| Compound | Space group | System | Functional | Remark | Result |
|---|---|---|---|---|---|
| diamond cubic Si | Fd-3m | pair made of N in an interstitial position and O in an interstitial position, charge -1, Cs symmetry, local vibrational mode: the highest of 5, an asymmetric Si-O-Si stretch | PBEsol at r2SCAN's lattice | - | harmonic vibrational frequency (64-site supercell, single k-point) 974 cm^-1 |
| hydroxylated (-111) surface of monoclinic HfO2 with 2.3 terminal OH/nm² and 2.3 bridging OH/nm² | - | band of the symmetric N-C stretch of CH3 bonded to N (mixed with the rock of CH3 bonded to N; one mode per cell) at the reacting site after the step O-H* + SiMe2(NMe2)2 → O-SiMe2(NMe2)* + HNMe2, 1.3 nm² surface cell | r2SCAN+rVV10 | such values missed their lab check in r2SCAN+rVV10; the product may have lower forms | ν̃_harm 909 cm^-1; harmonic wavenumber ν̃ of the deuterated analogue (D instead of H) 805 cm^-1 |
| α-cristobalite SiO2(101) with 4.9 single silanols per nm² | - | band of the O-H stretch of hydrogen-bonded OH bonded to Si (the lower in wavenumber of 2 such; one mode per cell) at the reacting site before the step O-Hf(C5H5)(NMe2)2* → O-HfH(C5H5)(NMe2)* + MeN=CH2 (earlier: HfCp(NMe2)3 binds at O-H and loses NMe2 as HNMe2), 1.6 nm² cell | PBEsol | such values missed their lab check in r2SCAN+rVV10 | ν̃_harm 1559 cm^-1 |
| hydroxylated α-Al2O3(0001) slab bearing 15.3 bridging OH per square nanometer of surface | - | band of the bend of OH bonded to two Al (mixed with the bend of OH bonded to two Al and Hf; the 2nd highest in wavenumber of 4 such; 2 modes per cell) at the reacting site after the step O-H* + O-HfCl3* → (O)2HfCl2* + HCl (earlier: HfCl4 binds at O-H and loses Cl as HCl), 1.4 nm² surface cell | rev-vdW-DF2 | such values missed their lab check in r2SCAN+rVV10; the product may have lower forms | intensity-weighted average harmonic wavenumber 912 cm^-1 |
| α-Ge | - | pair made of a substitutional Si atom and a substitutional Sn atom, at the measured lattice, charge 0, C3v symmetry, local vibrational mode: the 2nd highest of 2, mainly a stretch of Sn-Si | HSE06 | - | harmonic vibrational frequency (64-site supercell, single k-point) 371 cm^-1 |
| 4H-SiC | - | pair made of Al on the Si site and a C-on-Si antisite defect, 4H polytype, charge -1, C1 symmetry, local vibrational mode: the 3rd highest of 3, mostly of atoms other than the defect's C, in a phonon gap | r2SCAN | its lab check passed, but had no case like this | ν_harm 662 cm^-1; ω_harm (¹²C → ¹³C at the defect's C) 660 cm^-1; harmonic frequency with one ¹²C atom 1.71 Å from the defect's C replaced by ¹³C 648 cm^-1 |
| β-Si3N4 | - | pair made of C on the Si site and Hf on the Si site, charge +1, C1 symmetry, local vibrational mode: the 2nd highest of 3 | RPBE at r2SCAN's lattice | - | ν_harm 1290 cm^-1 |